Within revPBE, Ga4As3N [P-43m, #215] (remark: doubtful: it includes the strain energy of another functional's geometry) is found to have a mixing enthalpy with respect to F-43m GaAs and F-43m GaN of 201.1 meV atom⁻¹.